## Rb2SiAs2 (Ibam)
r2SCAN+rVV10 results
bulk modulus: 24 GPa

## α-ScO(OH)
r2SCAN meta-GGA results
lattice thermal conductivity along the most conductive direction at 300 K (BTE, r2SCAN): 26.32 W/m·K

## MgO (Fm-3m)
Boltzmann equation in r2SCAN+U+rVV10 results
off-diagonal share of the phonon thermal conductivity at 300 K in an r2SCAN+U BTE calculation: 0.35 %
lattice thermal conductivity along the least conductive direction at 300 K (BTE, r2SCAN+U): 62.62 W/m·K
lattice thermal conductivity anisotropy κ_max/κ_min at 300 K (r2SCAN+U, BTE): 1.00
average phonon linewidth-to-frequency ratio at 300 K from the Boltzmann transport equation with r2SCAN+U: 0.66 %
average lattice thermal conductivity at 300 K (dispersion-corrected r2SCAN+U): 62.6 W/m·K
experiment: thermal conductivity 37.7 W/(m K) (298 K)

## YThN2 (R-3m)
r2SCAN meta-GGA results
cell volume per atom: 16 Å³/atom

## B4C (Cm)
DD-r2SCANH results
lowest direct band-to-band transition energy minus band gap in DD-r2SCANH: 0.31 eV

## Ca3SbBO3 (P6_3/mmc)
DD-r2SCANH with spin-orbit coupling results
lowest direct band-to-band transition energy minus band gap in DD-r2SCANH: 0.41 eV

## Y2HfN2 (Immm)
r2SCAN meta-GGA results
bulk modulus: 134 GPa

## wurtzite-stannite Cu2CdSiS4
HSE06 hybrid DFT results
static relative permittivity: 8

## La3Ta2N6 (I4/mmm)
r2SCAN meta-GGA results
555 nm reflectivity contrast between light polarizations: 0 points

## Sc3ZrCu2 (P4/mmm)
r2SCAN+rVV10 results
cell volume per atom: 19 Å³/atom

## AgZnGaS3 (C222), temperature: 300, bands: hse06, carriers: holes, doping: 19
AMSET without the carriers' screening of phonons (r2SCAN's bands fitted to HSE06's, with spin-orbit coupling) results
AMSET-predicted Seebeck coefficient α at nh = 10¹⁹ cm⁻³ and T = 300 K: 347 μV/K
p-type PF_max (AMSET, 300 K): 6.15 μW/(cm K²)
maximum p-type power factor along the best axis at 300 K from AMSET: 6.8 μW/(cm K²)
ratio of the maximum p-type power factor along the best axis to the worst-axis power factor at the same carrier concentration (AMSET, 300 K): 1.2

## InGaSnO5 (P2/m)
HISS results
HISS-predicted energy gap: 4.27 eV
calculated HISS minimum direct gap minus fundamental gap: 0.01 eV

## In2Se2S (I4_1md)
Boltzmann equation in r2SCAN results
proportion of κL due to wave-like phonon tunnelling at 300 K (Boltzmann equation, r2SCAN): 8.33 %
anisotropy factor κ_lat(max)/κ_lat(min) at T = 300 K from the BTE with the r2SCAN meta-GGA: 1.14
minimum over directions of the lattice thermal conductivity κl at 300 K from r2SCAN Boltzmann transport: 1.23 W/m·K
average phonon linewidth-to-frequency ratio at 300 K from the Boltzmann transport equation with r2SCAN: 5.57 %
average lattice thermal conductivity at 300 K (r2SCAN): 1.34 W/m·K

## PaCu2In (Fm-3m)
r2SCAN meta-GGA results
bulk resistivity at room temperature: 17 μΩ cm

## ordered ZnSn0.5Ge0.5N2 (Pmn2_1)
HSE06 hybrid DFT results
calculated bandgap energy: 1.9 eV

## Ca3ZnO4 (Cm), (1 1 -1) surface plane
r2SCAN meta-GGA results
surface energy: 0.7 J/m2

## Zr5Si3N (P6_3/mcm)
anisotropic Eliashberg theory in r2SCAN results
anisotropic Eliashberg Tc (r2SCAN, with any spin-orbit correction): 0.6 K

## Ag2CdGeTe4 (I-4), (1 1 0) surface plane
r2SCAN+rVV10 results
surface energy: 0.5 J/m2

## NaIn2Ga (P4/mmm), wavelength: 633, thickness: 10
GGA-PBEsol results
b* color value (+ yellow, − blue): 1
chroma: 1
flat-surface solar absorptance: 12 %
luminous transmittance in daylight (10 nm film): 22 %
width of the spectral range with hyperbolic behavior: 0.00 eV
633 nm reflectivity contrast between light polarizations: 2 points

## KCuZnTe2 (I-4m2)
r2SCAN+rVV10 results
magnetic moment per atom: 0.0 μB per atom

## Bi3Te2Se2 (C2/m), (2 0 -1) surface plane
r2SCAN+rVV10 results
surface energy: 0.2 J/m2

## Bi8S3 (R-3m), (0001) surface plane
r2SCAN meta-GGA results
surface energy: 0.1 J/m2

## BaSrZrSnO6 (F-43m), (1 0 0) surface plane
r2SCAN meta-GGA results
surface energy: 1.2 J/m2

## Li2YSi2 (I4/mmm)
r2SCAN+rVV10 results
magnetic moment per atom: 0.0 μB per atom